Simulation summary

According to r2SCAN meta-GGA, PdCa2O4 (I4/mmm, No. 139) has an average volume per atom of 13 Å³/atom.
According to r2SCAN+U, V3Fe2CuO12 (P-1, No. 2) has an average volume per atom of 13 Å³/atom.